Computed values

With DFT (PBE), we obtain for NbNiSi (P42/mmc) (remark: without LO-TO splitting) a maximum zone-center phonon frequency (no LO-TO splitting) of 314 cm^-1.

With DFT (PBEsol), we obtain for Ga2CS (R3m) (remark: without LO-TO splitting) a maximum zone-center phonon frequency (no LO-TO splitting) of 638 cm^-1.

Calculations on C1 N2 Nb1 Ti2 (#44) with MACE-MPA-0 (machine-learned potential) (remark: without LO-TO splitting) yield a maximum zone-center phonon frequency (no LO-TO splitting) of 626 cm^-1.

Calculations on Mg1 O4 Sn3 (#38) with PBEsol+D3 (remark: without LO-TO splitting) yield a maximum zone-center phonon frequency (no LO-TO splitting) of 561 cm^-1.

With DFT (PBEsol), we obtain for N5 Nb2 Ta2 Ti1 (#12) (remark: without LO-TO splitting) a maximum zone-center phonon frequency (no LO-TO splitting) of 681 cm^-1.

Calculations on Si3GeSn2 (I-4m2) with DFT (PBEsol) (remark: without LO-TO splitting) yield a maximum zone-center phonon frequency (no LO-TO splitting) of 367 cm^-1.

Calculations on Lu1 Nb1 S6 (#6) with PBE+D3(BJ) (remark: without LO-TO splitting) yield a maximum zone-center phonon frequency (no LO-TO splitting) of 550 cm^-1.

Calculations on ordered AlP0.6As0.4 (#44) with PET-OMat-S (machine-learned potential) (remark: without LO-TO splitting) yield a maximum zone-center phonon frequency (no LO-TO splitting) of 433 cm^-1.

Calculations on Bi2 Sn1 Zn1 (#160) with DFT (PBEsol) (remark: without LO-TO splitting) yield a maximum zone-center phonon frequency (no LO-TO splitting) of 183 cm^-1.

With DFT (PBE), we obtain for As1 Mn1 Sb1 Ti1 (#156) (remark: without LO-TO splitting) a maximum zone-center phonon frequency (no LO-TO splitting) of 259 cm^-1.

Calculations on CrTiHfN3 (Imm2) with MACE-MPA-0 (machine-learned potential) (remark: without LO-TO splitting) yield a maximum zone-center phonon frequency (no LO-TO splitting) of 502 cm^-1.

With DFT (PBEsol), we obtain for Fe1 Ni2 (#47) (remark: without LO-TO splitting) a maximum zone-center phonon frequency (no LO-TO splitting) of 291 cm^-1.

Calculations on Ge4 Nb1 Ti1 (#22) with DFT (PBEsol) (remark: without LO-TO splitting) yield a maximum zone-center phonon frequency (no LO-TO splitting) of 290 cm^-1.

With PET-OMAD-S+D3(BJ) (machine-learned potential), we obtain for Hf2ZrS6 (C2/m) (remark: without LO-TO splitting) a maximum zone-center phonon frequency (no LO-TO splitting) of 336 cm^-1.

Calculations on Fe1 Mn1 Te2 (#115) with DFT-LDA (remark: without LO-TO splitting) yield a maximum zone-center phonon frequency (no LO-TO splitting) of 295 cm^-1.

Calculations on Hf1 Mo1 N2 (#187) with PET-OMAD-S (machine-learned potential) (remark: without LO-TO splitting) yield a maximum zone-center phonon frequency (no LO-TO splitting) of 560 cm^-1.

Calculations on Fe2 Mo1 Ti1 (#123) with DFT (PBE) (remark: without LO-TO splitting) yield a maximum zone-center phonon frequency (no LO-TO splitting) of 285 cm^-1.

Calculations on ZrWTi2C4 (R-3m) with PET-OMat-S (machine-learned potential) (remark: without LO-TO splitting) yield a maximum zone-center phonon frequency (no LO-TO splitting) of 714 cm^-1.

Calculations on MgGePAs (R3m) with PET-OMat-S (machine-learned potential) (remark: without LO-TO splitting) yield a maximum zone-center phonon frequency (no LO-TO splitting) of 333 cm^-1.

With rev-vdW-DF2, we obtain for a 2D slab of graphite (C) (#194) (1 ML) (remark: doubtful: differences from other cells or methods may come from unequal k-meshes, smearings or other settings; without LO-TO splitting) a maximum zone-center phonon frequency (no LO-TO splitting) of 1564 cm^-1.

With PET-OMat-S (machine-learned potential), we obtain for Ag2CuAl (P3m1) (remark: without LO-TO splitting) a maximum zone-center phonon frequency (no LO-TO splitting) of 307 cm^-1.

Calculations on Au1 In1 Sn2 (#123) with PET-OMat-S (machine-learned potential) (remark: without LO-TO splitting) yield a maximum zone-center phonon frequency (no LO-TO splitting) of 108 cm^-1.

With DFT (PBE), we obtain for ordered Hf0.5Ti0.5S2 (#7) (remark: without LO-TO splitting) a maximum zone-center phonon frequency (no LO-TO splitting) of 394 cm^-1.

Calculations on AuCuSn8 (C222) with DFT (PBE) (remark: without LO-TO splitting) yield a maximum zone-center phonon frequency (no LO-TO splitting) of 147 cm^-1.

Calculations on Ag1 Cu1 Si1 Sr1 (#160) with PET-MAD-S 1.6 (machine-learned potential) (remark: without LO-TO splitting) yield a maximum zone-center phonon frequency (no LO-TO splitting) of 267 cm^-1.

Calculations on Ge1 Si4 Sn1 (#8) with PET-OMAD-S (machine-learned potential) (remark: without LO-TO splitting) yield a maximum zone-center phonon frequency (no LO-TO splitting) of 488 cm^-1.

With SevenNet-l3i5 (machine-learned potential), we obtain for As2 Mg1 Sn1 (#160) (remark: without LO-TO splitting) a maximum zone-center phonon frequency (no LO-TO splitting) of 272 cm^-1.

With PET-OMat-S+D3(BJ) (machine-learned potential), we obtain for W2MoS4Se2 (Cm) (remark: without LO-TO splitting) a maximum zone-center phonon frequency (no LO-TO splitting) of 428 cm^-1.

Calculations on Ge1 N1 Na1 O1 (#29) with MACE-MPA-0+D3(BJ) (machine-learned potential) (remark: without LO-TO splitting) yield a maximum zone-center phonon frequency (no LO-TO splitting) of 761 cm^-1.

Calculations on Al2 As2 Ga1 Sb1 (#8) with DFT (PBE) (remark: without LO-TO splitting) yield a maximum zone-center phonon frequency (no LO-TO splitting) of 342 cm^-1.

Calculations on ordered Mg0.5Hg0.5S (#160) with PET-OMat-S (machine-learned potential) (remark: without LO-TO splitting) yield a maximum zone-center phonon frequency (no LO-TO splitting) of 316 cm^-1.

Calculations on F4 Fe1 Mg1 (#65) with DFT (PBEsol) (remark: without LO-TO splitting) yield a maximum zone-center phonon frequency (no LO-TO splitting) of 508 cm^-1.